Calculated properties

formula & space group & method & remark & result \\
\hline
Na4PaU3N8 & R-3m & r2SCAN shifted to the HSE06 gap & - & calculated blueshift of the absorption onset from the bandgap 0.15 eV; direct-transition absorption onset at α = 10 × 10⁴ cm⁻¹ 4.37 eV; direct-transition absorption coefficient α(589 nm) 0.00 per μm; ideal solar conversion efficiency of a 0.5 micron thick PV cell without phonon-assisted absorption 7.2 % \\
monoclinic Na$_2$ErScTe$_4$ & P2/m & r2SCAN+rVV10 shifted to the HSE06 gap & 4f levels left out & calculated blueshift of the absorption onset from the bandgap 0.67 eV; direct-transition absorption onset at α = 10 × 10⁴ cm⁻¹ 2.47 eV; direct-transition absorption coefficient α(589 nm) 0.61 per μm; ideal solar conversion efficiency of a 0.5 micron thick PV cell without phonon-assisted absorption 16.3 % \\
tetragonal Am$_2$ReO$_5$ & I4/m & r2SCAN shifted to the HSE06 gap & - & calculated blueshift of the absorption onset from the bandgap 0.06 eV; direct-transition absorption onset at α = 10 × 10⁴ cm⁻¹ 1.92 eV; direct-transition absorption coefficient α(589 nm) 29 per μm; ideal solar conversion efficiency of a 0.5 micron thick PV cell without phonon-assisted absorption 25.0 % \\
Cs4AsBr & C2/c & r2SCAN+rVV10 shifted to the HSE06 gap & - & calculated blueshift of the absorption onset from the bandgap 0.26 eV; direct-transition absorption onset at α = 10 × 10⁴ cm⁻¹ 1.23 eV; ideal solar conversion efficiency of a 0.5 micron thick PV cell without phonon-assisted absorption 9.9 % \\
rhombohedral Tl$_2$Np$_3$SnS$_8$ & R3m & r2SCAN+rVV10 shifted to the HSE06 gap & - & calculated blueshift of the absorption onset from the bandgap 0.15 eV; direct-transition absorption onset at α = 10 × 10⁴ cm⁻¹ 2.41 eV; direct-transition absorption coefficient α(589 nm) 5.1 per μm; ideal solar conversion efficiency of a 0.5 micron thick PV cell without phonon-assisted absorption 24.4 % \\
trigonal (NH$_4$)$_2$MoF$_6$ & P$\bar{3}$m1 & r2SCAN+U+rVV10 shifted to the HSE06 gap & - & calculated blueshift of the absorption onset from the bandgap 3.27 eV; direct-transition absorption onset at α = 10 × 10⁴ cm⁻¹ 5.51 eV; direct-transition absorption coefficient α(589 nm) 0.00 per μm; ideal solar conversion efficiency of a 0.5 micron thick PV cell without phonon-assisted absorption 1.8 % \\
monoclinic Tl$_3$MoBr$_7$ & Cm & r2SCAN+U+rVV10 shifted to the HSE06 gap & - & calculated blueshift of the absorption onset from the bandgap 0.04 eV; direct-transition absorption onset at α = 10 × 10⁴ cm⁻¹ 0.65 eV; direct-transition absorption coefficient α(589 nm) 7.6 per μm; ideal solar conversion efficiency of a 0.5 micron thick PV cell without phonon-assisted absorption 2.8 % \\
trigonal SrOsTeO$_6$ & P312 & r2SCAN shifted to the HSE06 gap & - & calculated blueshift of the absorption onset from the bandgap 0.00 eV; direct-transition absorption onset at α = 10 × 10⁴ cm⁻¹ 0.47 eV; direct-transition absorption coefficient α(589 nm) 0.58 per μm; ideal solar conversion efficiency of a 0.5 micron thick PV cell without phonon-assisted absorption 8.6 % \\
tetragonal Ba$_2$IrH$_5$ & I4mm & r2SCAN shifted to the HSE06 gap & - & calculated blueshift of the absorption onset from the bandgap 0.01 eV; direct-transition absorption onset at α = 10 × 10⁴ cm⁻¹ 1.05 eV; ideal solar conversion efficiency of a 0.5 micron thick PV cell without phonon-assisted absorption 25.4 % \\
tetragonal Ba$_2$CrO$_5$ & I4mm & r2SCAN shifted to the HSE06 gap & - & calculated blueshift of the absorption onset from the bandgap 0.22 eV; direct-transition absorption onset at α = 10 × 10⁴ cm⁻¹ 3.44 eV; direct-transition absorption coefficient α(589 nm) 0.00 per μm; ideal solar conversion efficiency of a 0.5 micron thick PV cell without phonon-assisted absorption 6.6 % \\
trigonal Ce$_2$GeAt$_2$ & P$\bar{3}$m1 & r2SCAN+rVV10 shifted to the HSE06 gap & - & calculated blueshift of the absorption onset from the bandgap 0.07 eV; direct-transition absorption onset at α = 10 × 10⁴ cm⁻¹ 1.25 eV; direct-transition absorption coefficient α(589 nm) 22 per μm; ideal solar conversion efficiency of a 0.5 micron thick PV cell without phonon-assisted absorption 20.9 % \\
tetragonal Cs$_3$PCl$_7$ & P4/mbm & r2SCAN+rVV10 shifted to the HSE06 gap & - & calculated blueshift of the absorption onset from the bandgap 0.04 eV; direct-transition absorption onset at α = 10 × 10⁴ cm⁻¹ 1.10 eV; direct-transition absorption coefficient α(589 nm) 0.00 per μm; ideal solar conversion efficiency of a 0.5 micron thick PV cell without phonon-assisted absorption 6.4 % \\
trigonal KNaOsCl$_6$ & P312 & r2SCAN+rVV10 shifted to the HSE06 gap & - & calculated blueshift of the absorption onset from the bandgap 0.02 eV; direct-transition absorption onset at α = 10 × 10⁴ cm⁻¹ 2.83 eV; direct-transition absorption coefficient α(589 nm) 0.39 per μm; ideal solar conversion efficiency of a 0.5 micron thick PV cell without phonon-assisted absorption 14.0 % \\
orthorhombic TlAgNpS$_3$ & Cmcm & r2SCAN shifted to the HSE06 gap & - & calculated blueshift of the absorption onset from the bandgap 0.22 eV; direct-transition absorption onset at α = 10 × 10⁴ cm⁻¹ 2.35 eV; direct-transition absorption coefficient α(589 nm) 1.2 per μm; ideal solar conversion efficiency of a 0.5 micron thick PV cell without phonon-assisted absorption 19.0 % \\
β-SrHfS$_3$ & - & r2SCAN shifted to the HSE06 gap & - & calculated blueshift of the absorption onset from the bandgap 0.98 eV; direct-transition absorption onset at α = 10 × 10⁴ cm⁻¹ 3.43 eV; direct-transition absorption coefficient α(589 nm) 0.27 per μm; ideal solar conversion efficiency of a 0.5 micron thick PV cell without phonon-assisted absorption 10.3 % \\
monoclinic Li$_5$TcO$_5$ & C2/m & r2SCAN shifted to the HSE06 gap & - & calculated blueshift of the absorption onset from the bandgap 0.20 eV; direct-transition absorption onset at α = 10 × 10⁴ cm⁻¹ 2.01 eV; direct-transition absorption coefficient α(589 nm) 8.8 per μm; ideal solar conversion efficiency of a 0.5 micron thick PV cell without phonon-assisted absorption 18.6 % \\
Cs2WBr2F4 & I4/mmm & r2SCAN+U+rVV10 shifted to the HSE06 gap & - & calculated blueshift of the absorption onset from the bandgap 1.41 eV; direct-transition absorption onset at α = 10 × 10⁴ cm⁻¹ 5.23 eV; direct-transition absorption coefficient α(589 nm) 0.00 per μm; ideal solar conversion efficiency of a 0.5 micron thick PV cell without phonon-assisted absorption 0.1 % \\
monoclinic BaNb$_3$O$_7$N & Cm & r2SCAN shifted to the HSE06 gap & - & calculated blueshift of the absorption onset from the bandgap 1.18 eV; direct-transition absorption onset at α = 10 × 10⁴ cm⁻¹ 4.30 eV; direct-transition absorption coefficient α(589 nm) 0.00 per μm; ideal solar conversion efficiency of a 0.5 micron thick PV cell without phonon-assisted absorption 3.6 % \\
monoclinic NaAcNbN$_3$ & C2/c & r2SCAN shifted to the HSE06 gap & - & calculated blueshift of the absorption onset from the bandgap 0.59 eV; direct-transition absorption onset at α = 10 × 10⁴ cm⁻¹ 2.74 eV; direct-transition absorption coefficient α(589 nm) 0.14 per μm; ideal solar conversion efficiency of a 0.5 micron thick PV cell without phonon-assisted absorption 12.9 % \\
PrNdGeI2 & P3m1 & r2SCAN+rVV10 shifted to the HSE06 gap & 4f levels left out & calculated blueshift of the absorption onset from the bandgap 0.27 eV; direct-transition absorption onset at α = 10 × 10⁴ cm⁻¹ 0.73 eV; direct-transition absorption coefficient α(589 nm) 31 per μm; ideal solar conversion efficiency of a 0.5 micron thick PV cell without phonon-assisted absorption 9.3 % \\
La2Bi2O7 & P21 & r2SCAN shifted to the HSE06 gap & - & calculated blueshift of the absorption onset from the bandgap 0.01 eV; direct-transition absorption onset at α = 10 × 10⁴ cm⁻¹ 3.28 eV; direct-transition absorption coefficient α(589 nm) 4.0 per μm; ideal solar conversion efficiency of a 0.5 micron thick PV cell without phonon-assisted absorption 31.8 % \\
rhombohedral HfZnPN & R$\bar{3}$m & r2SCAN shifted to the HSE06 gap & - & calculated blueshift of the absorption onset from the bandgap 1.16 eV; direct-transition absorption onset at α = 10 × 10⁴ cm⁻¹ 2.71 eV; direct-transition absorption coefficient α(589 nm) 3.2 per μm; ideal solar conversion efficiency of a 0.5 micron thick PV cell without phonon-assisted absorption 8.0 % \\
monoclinic LaS$_2$Br$_2$ & C2/m & r2SCAN+rVV10 shifted to the HSE06 gap & - & calculated blueshift of the absorption onset from the bandgap 0.04 eV; direct-transition absorption onset at α = 10 × 10⁴ cm⁻¹ 3.31 eV; direct-transition absorption coefficient α(589 nm) 0.00 per μm; ideal solar conversion efficiency of a 0.5 micron thick PV cell without phonon-assisted absorption 5.5 % \\
monoclinic LaAcInN$_3$ & P2$_1$/m & r2SCAN shifted to the HSE06 gap & - & calculated blueshift of the absorption onset from the bandgap 0.20 eV; direct-transition absorption onset at α = 10 × 10⁴ cm⁻¹ 2.88 eV; direct-transition absorption coefficient α(589 nm) 2.9 per μm; ideal solar conversion efficiency of a 0.5 micron thick PV cell without phonon-assisted absorption 21.3 % \\